a-In–Ga–Zn–O with cation ratio In:Ga:Zn = 4:1:1, In atom (bonded to 4 O; 3.02 Å from the defect) at interstitial H (charge +1; as a hydroxyl; nearest metals In at 2.5 Å, Zn at 2.5 Å, In at 2.6 Å, In at 2.8 Å and In at 3.0 Å) by HSE06 on r2SCAN geometries (remark: such values missed their lab check, which had only other elements; a learned potential made the glass; the sign means little, as η is near 1) → quadrupole coupling C_Q of ¹¹⁵In -195 MHz
Ta (Im3̄m), Ar–vacancy complex by RPBE on rescaled r2SCAN geometries (remark: not checked against measurements) → log10 of the vacancies per host atom needed to trap half of the Ar (100 °C) -62.2, log10 of the vacancies per host atom needed to trap half of the Ar (400 °C) -34.9, log10 of the vacancies per host atom needed to trap half of the Ar (800 °C) -22.3
lone Cu atom adsorbed on Au(111) with both in-plane lattice constants expanded by 3% by transition-state theory on RPBE with r2SCAN+rVV10's prefactor (remark: not checked against measurements; the prefactor is assumed, and may be tenfold off) → rate per path of exchange with a surface atom (25 °C) 3e+08 s⁻¹, rate per path of exchange with a surface atom (100 °C) 1.9e+09 s⁻¹, rate per path of exchange with a surface atom (250 °C) 1.6e+10 s⁻¹, rate per path of exchange with a surface atom (400 °C) 5.2e+10 s⁻¹
gallium zinc oxide (amorphous, 1 Ga per 2 Zn), Zn atom (bonded to 4 O; 3.93 Å from the defect) at an O vacancy with one H 2.4 Å away (charge -1; as H on metal; the missing O was bonded to 1 Ga and 3 Zn; the metals nearest to the vacant site are Zn at 1.6 Å, Ga at 1.8 Å, Zn at 2.0 Å, Zn at 2.5 Å and Zn at 3.5 Å) by r2SCAN (remark: not checked against measurements; a learned potential made the glass; metals trap two of the electrons, and in HSE06 such forms are almost never as stable as charge +1; without the cell's charged background, about 0.2 eV higher per unit of positive charge; with the core hole its sign may differ) → initial-state Zn 1s binding-energy shift (relative to its element's mean in the defect-free film) 0.32 eV, initial-state Zn 1s binding-energy shift (relative to the same atom without the defect) -0.18 eV
2H-AlN, Pt dopant on an Al site, charge +2, spin 1/2, about Cs symmetry, nucleus: Al with 4 N at 1.86 to 1.90 Å, 3.23 Å from the atom with the most spin, mean of 2 alike by DD-PBE0 on HSE06 geometries → quadrupole coupling eQVzz/h of ²⁷Al 5.85 MHz, net spin on the atom (in its Voronoi cell) 0.011 electrons
reaction of NbF₅ with CH₃SH to form Nb(CH₃S)F₄ and HF in the gas phase by PW6B95-D3(BJ)//ωB97X-D3(BJ) (remark: the same calculation in ωB97M-V missed its lab check on activation energies; the saddle lies below the separated products) → activation enthalpy at 298 K (from separated reactants, singlet path) 31.7 kJ/mol
tetragonal SrTiO3 (I4/mcm), Pt on Ti's site, net spin 1 μB at charge +1 and 0 μB at charge 0 by DD-r2SCAN + one-dimensional multiphonon theory with HSE06 coupling (remark: the carrier changes its orbital on the way; depends on the cell's size; may include a distortion of the host itself; from an extrapolated curve; such values missed their lab check badly, and real capture can be far faster) → direct multiphonon capture cross-section at 300 K (hole capture at charge 0) 8.4e-16 cm²
a-In–Ga–Zn–O with cation ratio In:Ga:Zn = 3:1:1, pristine structure from quench run 8 by LAK ΔSCF on r2SCAN geometries (remark: such values missed their lab check; a learned potential made the glass) → change in the mean binding-energy difference O 1s less In 3d (relative to crystalline In2O3) -0.02 eV, change in the mean binding-energy difference O 1s less Ga 2p (relative to crystalline β-Ga2O3) -0.42 eV, change in the mean binding-energy difference O 1s less Zn 2p (relative to crystalline ZnO) -0.38 eV
argon diffusion along the CSL heterointerface of Ru(0001) and Ti-terminated TiN(111), 16:13 supercell match, relative rotation 13.9°, with the strain (0.3% and 0.3%) applied to TiN by r2SCAN (remark: this method missed its lab check; an idealized interface) → migration barrier of the pair of substitutional Ar and a vacancy on Ru sites (along [2-1-10]) 3.30 eV, migration barrier of the pair of substitutional Ar and a vacancy on Ru sites (along [01-10]) 3.30 eV
interstitial carbon close to the interface of SiO₂ with the (11̄00) face of 4H-SiC, 1.1 Å into amorphous SiO₂ from interface 1, bonded to 1 C + 1 O at charge +2 and to 1 O at charge -2 by HSE06 (remark: one site in one model; its rebonding leaves an atom further out short of a bond) → net spin moment (charge state -2) 0.00 μB, length of the C atom's shortest bond, to O (charge state -2) 1.131 Å, intrinsic atomic orbital (IAO) charge of the C atom (charge state -2) 0.14 e
cleavage of SiH₂Cl₂* into SiH₂Cl* + Cl* on a TaSi₂(101̄2) slab terminated by Si and pre-covered by 7.9 CH₃ per nm², cell cross-section 1.53 nm^2 by r2SCAN+rVV10//rev-vdW-DF2 (remark: the same calculation in rev-vdW-DF2 missed its lab check on clean surfaces' barriers; the layer has a lower arrangement that the search missed; the surface itself rearranges; the layer rearranges into a higher form than its reference, and a lower one may exist; the barrier may be far too high, as the top wasn't joined to the reactant; no saddle, as the path falls straight to the products; further bonds break past the saddle) → energy of the proposed path's top relative to the gas-phase reactant 1.77 eV
reaction SiH3N(CH3)2* → N(CH3)2* + SiH3* on Si-terminated MnP-type RhSi(011) (axes b < a < c) precovered with 3.8 N(CH3)2 per nm², cell cross-section 1.58 nm^2 by RPBE//rev-vdW-DF2 (remark: the layer rearranges into a higher form than its reference, and a lower one may exist; only an estimate, as no saddle converged; it binds differently on the clean surface) → energy of the transition state less that on the clean surface, both relative to the gas 1.88 eV